Simulation summary

When CaSn2Te3 (P-3m1) (temperature: 300, doping: 20) is calculated with scattering in proportion to the density of states in r2SCAN, the n-type Seebeck coefficient S (n = 10²⁰ cm⁻³, T = 300 K, scattering rate ∝ DOS) is -14 μV/K and the S (p = 10²⁰ cm⁻³, T = 300 K, τ⁻¹ ∝ DOS) is -1 μV/K. We ran r2SCAN on Zr2Mn3Ge (P63/mmc) and found that its incompressibility is 95 GPa.